DFT results

compound & symmetry & functional & remark & result \\
\hline
Br$_6$CsErV & P312, #149 & r2SCAN+U+rVV10 & 4f levels left out & hull distance 46 meV/atom; ρ$_{calc}$ 4.07 g/cm^3; net moment of the non-4f electrons 3 μB per formula unit \\
Sr(SH)$_2$·2H$_2$O & C2/m, #12 & r2SCAN+rVV10 shifted to the HSE06 gap & - & direct optical absorption onset E$_{onset}$ at 1 μm⁻¹ 5.20 eV; computed absorption threshold measured from the band-gap energy 0.24 eV; direct optical absorption onset E$_{onset}$ at 10 μm⁻¹ 5.72 eV; direct-transition absorption coefficient α(589 nm) 0.00 per μm; maximum theoretical PV efficiency for a 0.5-micrometer-thick absorber (direct absorption only) 0.0 % \\
Mo$_6$PdTe$_6$ & C2, #5 & r2SCAN+rVV10 & - & mean Bader charge on palladium atoms -0.22 e; mean Bader charge on molybdenum atoms 0.47 e; mean Bader charge on tellurium atoms -0.43 e \\
AlLi$_2$O$_4$Tl & I$\bar{4}$2m, #121 & r2SCAN & - & formation energy -2.09 eV per atom \\
cadmium disulfate (CdS$_2$O$_7$) & P2$_1$/c, #14 & r2SCAN & - & effective mass of holes at 3° to the ab-plane normal 3.6 m₀; effective hole mass parallel to b 10 m₀; valence-band hole effective mass at an angle of 3° to a 24 m₀ \\
Br$_2$Ca$_3$N$_2$Sr & Pm, #6 & r2SCAN & - & effective mass m$_n$* for electrons 7° away from [10$\bar{1}$] 0.55 m₀; effective electron mass in the b direction 0.68 m₀; m$_e$* along [101] 0.73 m₀ \\
InIrSe$_3$ & C2/m, #12 & r2SCAN+rVV10 & - & energy separation between the two highest valence bands 0.51 eV \\
FrLi3Cl4 & Cmcm & HSE06 & - & computed smallest direct gap 6.55 eV; bandgap calculated with spin–orbit coupling (SOC) 6.49 eV; computed minimum vertical band gap in the presence of SOC 6.49 eV \\
CaAgIn & Imm2 & r2SCAN & - & width of the hyperbolic region 0.00 eV; mean imaginary part of the interband dielectric function from 800 to 2500 nm 27 \\
CaCs$_2$Hg$_2$Se$_4$ & C2/m, #12 & r2SCAN+rVV10 & - & computed electronic band gap 1.44 eV \\
Au$_3$Y$_7$ & P6$_3$mc, #186 & r2SCAN & - & partial DOS of Y 4d states at E$_F$ per eV and Y atom 0.97; partial DOS of Au 5d states at E$_F$ per eV and Au atom 0.050 \\
Cl$_6$CsLiOs & P312, #149 & HSE06 & - & computed smallest direct gap 1.60 eV \\